At the r2SCAN+rVV10 shifted to the HSE06 gap level, KHgPS₄ (P2₁/m) shows a calculated E_onset − Eg of 0.15 eV, a direct absorption edge (α = 10 μm⁻¹) of 3.44 eV, a direct optical absorption coefficient α at λ = 589 nm of 0.00 per μm and an ideal solar cell efficiency for a 0.5 μm thick absorber with direct absorption only of 9.6 %.
At the r2SCAN+rVV10 shifted to the HSE06 gap level, Rb3Ba2USe6 (C2/m) shows a calculated E_onset − Eg of 0.22 eV, a direct absorption edge (α = 10 μm⁻¹) of 2.88 eV, a direct optical absorption coefficient α at λ = 589 nm of 0.00 per μm and an ideal solar cell efficiency for a 0.5 μm thick absorber with direct absorption only of 12.8 %.
At the r2SCAN+rVV10 shifted to the HSE06 gap level, K2Y2HfSe6 (C2/m) shows a calculated E_onset − Eg of 0.85 eV, a direct absorption edge (α = 10 μm⁻¹) of 3.32 eV, a direct optical absorption coefficient α at λ = 589 nm of 0.00 per μm and an ideal solar cell efficiency for a 0.5 μm thick absorber with direct absorption only of 2.1 %.
At the r2SCAN shifted to the HSE06 gap level, CsRbMgSn (Amm2) shows a calculated E_onset − Eg of 0.43 eV, a direct absorption edge (α = 10 μm⁻¹) of 1.49 eV, a direct optical absorption coefficient α at λ = 589 nm of 51 per μm and an ideal solar cell efficiency for a 0.5 μm thick absorber with direct absorption only of 10.7 %.